## ordered Ga0.5Al0.5N in R3m, No. 160, (11-20) in-plane biaxial strain of +3%
r2SCAN results
elastic strain energy: 26.85 meV/atom
mean in-plane normal stress in the tension-positive convention: 12.66 GPa